| Formula | Space group | Method | Density [g/cm³] | Energy above competing phases [meV/atom] | States at Fermi level [per eV per atom] |
|---|---|---|---|---|---|
| ordered Zr0.5Ti0.5Si | No. 31 | DFT-PBEsol | 5.10 | 24 | 0.26 |